1. α-Al2O3 (space group R-3c), interstitial Ir, charge +2, spin 1/2, about Ci symmetry, nucleus: Al with 6 O at 1.81 to 2.09 Å, 2.87 Å from the atom with the most spin, mean of 2 alike: DFT-HSE06 (remark: the isotropic part lacks core polarization) isotropic hyperfine parameter a for ²⁷Al -3.03 MHz, ²⁷Al anisotropic hyperfine constant b (A∥ = a + 2b) 0.66 MHz
2. wurtzite AlN (space group P63mc), S on N's site next to a vacancy of Al, charge +1, spin 3/2, about Cs symmetry, nucleus: Al with 4 N at 1.87 to 1.88 Å, 1.88 Å from the atom with the most spin, mean of 2 alike: DFT-HSE06 (remark: the ground state is unsure; the isotropic part lacks core polarization) isotropic hyperfine parameter a for ²⁷Al -9.09 MHz, ²⁷Al anisotropic hyperfine constant b (A∥ = a + 2b) 0.45 MHz